DFT results

SrRh2Al10 (Cmcm)
functional: r2SCAN
imaginary dielectric function ε2 (interband only) at 3 eV: 19
imaginary dielectric function ε2 (interband only) at 5 eV: 8.0

LiCo2Ge (No. 225)
functional: r2SCAN
imaginary dielectric function ε2 (interband only) at 0.5 eV: 51
imaginary dielectric function ε2 (interband only) at 0.75 eV: 30
imaginary dielectric function ε2 (interband only) at 1 eV: 26
imaginary dielectric function ε2 (interband only) at 1.25 eV: 26
imaginary dielectric function ε2 (interband only) at 1.5 eV: 24
imaginary dielectric function ε2 (interband only) at 2 eV: 19

CaC12 (No. 191)
functional: r2SCAN+rVV10
imaginary dielectric function ε2 (interband only) at 3 eV: 2.1
imaginary dielectric function ε2 (interband only) at 5 eV: 2.9

Mg14ZrZn (P-6m2)
functional: r2SCAN
imaginary dielectric function ε2 (interband only) at 0.5 eV: 128
imaginary dielectric function ε2 (interband only) at 0.75 eV: 101
imaginary dielectric function ε2 (interband only) at 1 eV: 74
imaginary dielectric function ε2 (interband only) at 1.25 eV: 49
imaginary dielectric function ε2 (interband only) at 1.5 eV: 37
imaginary dielectric function ε2 (interband only) at 2 eV: 19

Sr2PtGa10 (No. 139)
functional: r2SCAN
imaginary dielectric function ε2 (interband only) at 3 eV: 17
imaginary dielectric function ε2 (interband only) at 5 eV: 6.3

CaY2Ir9 (R-3m)
functional: r2SCAN
imaginary dielectric function ε2 (interband only) at 3 eV: 16
imaginary dielectric function ε2 (interband only) at 5 eV: 7.5

BaMgAgAs2 (No. 119)
functional: r2SCAN
imaginary dielectric function ε2 (interband only) at 3 eV: 8.3
imaginary dielectric function ε2 (interband only) at 5 eV: 12

LaMn4P12 (No. 204)
functional: r2SCAN
imaginary dielectric function ε2 (interband only) at 3 eV: 20
imaginary dielectric function ε2 (interband only) at 5 eV: 16

MnRhAu2 (No. 123)
functional: r2SCAN
imaginary dielectric function ε2 (interband only) at 0.5 eV: 55
imaginary dielectric function ε2 (interband only) at 0.75 eV: 39
imaginary dielectric function ε2 (interband only) at 1 eV: 38
imaginary dielectric function ε2 (interband only) at 1.25 eV: 25
imaginary dielectric function ε2 (interband only) at 1.5 eV: 23
imaginary dielectric function ε2 (interband only) at 2 eV: 28

SrNiPdP2 (No. 119)
functional: r2SCAN
imaginary dielectric function ε2 (interband only) at 3 eV: 8.6
imaginary dielectric function ε2 (interband only) at 5 eV: 5.6

Ta6Mo5Zn (No. 71)
functional: r2SCAN
imaginary dielectric function ε2 (interband only) at 3 eV: 19
imaginary dielectric function ε2 (interband only) at 5 eV: 16

LaMg2Ag (No. 63)
functional: r2SCAN
imaginary dielectric function ε2 (interband only) at 0.5 eV: 63
imaginary dielectric function ε2 (interband only) at 0.75 eV: 43
imaginary dielectric function ε2 (interband only) at 1 eV: 32
imaginary dielectric function ε2 (interband only) at 1.25 eV: 32
imaginary dielectric function ε2 (interband only) at 1.5 eV: 37
imaginary dielectric function ε2 (interband only) at 2 eV: 19

ordered Sr1.5Ca0.5Mg (No. 123)
functional: r2SCAN
imaginary dielectric function ε2 (interband only) at 3 eV: 3.8
imaginary dielectric function ε2 (interband only) at 5 eV: 1.6

Mg2Rh5B3 (No. 127)
functional: r2SCAN
imaginary dielectric function ε2 (interband only) at 3 eV: 13
imaginary dielectric function ε2 (interband only) at 5 eV: 7.6

CaCu3Al2 (No. 63)
functional: r2SCAN
imaginary dielectric function ε2 (interband only) at 3 eV: 11
imaginary dielectric function ε2 (interband only) at 5 eV: 5.3

MgZn6Ga8 (R-3)
functional: r2SCAN
imaginary dielectric function ε2 (interband only) at 0.5 eV: 213
imaginary dielectric function ε2 (interband only) at 0.75 eV: 124
imaginary dielectric function ε2 (interband only) at 1 eV: 80
imaginary dielectric function ε2 (interband only) at 1.25 eV: 58
imaginary dielectric function ε2 (interband only) at 1.5 eV: 43
imaginary dielectric function ε2 (interband only) at 2 eV: 25

HfTaFe2 (P4/mmm)
functional: r2SCAN
imaginary dielectric function ε2 (interband only) at 0.5 eV: 53
imaginary dielectric function ε2 (interband only) at 0.75 eV: 28
imaginary dielectric function ε2 (interband only) at 1 eV: 29
imaginary dielectric function ε2 (interband only) at 1.25 eV: 24
imaginary dielectric function ε2 (interband only) at 1.5 eV: 24
imaginary dielectric function ε2 (interband only) at 2 eV: 25

BaAg2InGe (Imm2)
functional: r2SCAN
imaginary dielectric function ε2 (interband only) at 3 eV: 12
imaginary dielectric function ε2 (interband only) at 5 eV: 5.6

Hf3Rh4Zn (No. 123)
functional: r2SCAN
imaginary dielectric function ε2 (interband only) at 3 eV: 14
imaginary dielectric function ε2 (interband only) at 5 eV: 14

Ca2Cu4Zn3Ga (No. 115)
functional: r2SCAN
imaginary dielectric function ε2 (interband only) at 3 eV: 4.6
imaginary dielectric function ε2 (interband only) at 5 eV: 4.5

HfCu2Zn2 (Pmmn)
functional: r2SCAN
imaginary dielectric function ε2 (interband only) at 3 eV: 13
imaginary dielectric function ε2 (interband only) at 5 eV: 7.9

Ti3CoBe8 (No. 160)
functional: r2SCAN
imaginary dielectric function ε2 (interband only) at 0.5 eV: 65
imaginary dielectric function ε2 (interband only) at 0.75 eV: 54
imaginary dielectric function ε2 (interband only) at 1 eV: 42
imaginary dielectric function ε2 (interband only) at 1.25 eV: 30
imaginary dielectric function ε2 (interband only) at 1.5 eV: 31
imaginary dielectric function ε2 (interband only) at 2 eV: 27

BaGaN (No. 51)
functional: r2SCAN+rVV10
imaginary dielectric function ε2 (interband only) at 0.5 eV: 17
imaginary dielectric function ε2 (interband only) at 0.75 eV: 12
imaginary dielectric function ε2 (interband only) at 1 eV: 8.3
imaginary dielectric function ε2 (interband only) at 1.25 eV: 5.8
imaginary dielectric function ε2 (interband only) at 1.5 eV: 4.6
imaginary dielectric function ε2 (interband only) at 2 eV: 4.7

AgIn3Sn2 (Cmmm)
functional: r2SCAN
imaginary dielectric function ε2 (interband only) at 0.5 eV: 129
imaginary dielectric function ε2 (interband only) at 0.75 eV: 113
imaginary dielectric function ε2 (interband only) at 1 eV: 73
imaginary dielectric function ε2 (interband only) at 1.25 eV: 53
imaginary dielectric function ε2 (interband only) at 1.5 eV: 46
imaginary dielectric function ε2 (interband only) at 2 eV: 21